Calculated properties

6-layer stack of BN in Ab Ca Ab Bc Ab Bc stacking, site order: bottom to top, uppercase = anion by rev-vdW-DF2 with spin-orbit coupling (remark: not checked against measurements) => VBM weight on layer 6 from the bottom 0.00 %, M-valley conduction band edge Ec relative to the vacuum level on the upper side -1.641 eV, CBM weight on layer 1 from the bottom 2 %, CBM weight on layer 2 from the bottom 9 %, CBM weight on layer 3 from the bottom 21 %, CBM weight on layer 4 from the bottom 49 %